Crystal & System & Functional & Density of states N(E) averaged over approximately E$_F$ ± 0.2 eV [states/eV per atom] \\
\hline
ZrAuGa & (11-20) film, about 9 Å thick, with Ag for the outermost Au & HSEsol & 0.629 \\